{"compound": "Lu2ZrO5", "space_group": "Cmcm", "method": "DFT (PBEsol)", "isotropic aggregate V_S [km/s]": 2.746, "θ_D from the mean sound velocity [K]": 374.3}
{"compound": "Rb2Li2ZnCdSe4", "space_group": "C222", "method": "r2SCAN meta-GGA", "isotropic aggregate V_S [km/s]": 1.890, "θ_D from the mean sound velocity [K]": 211.6}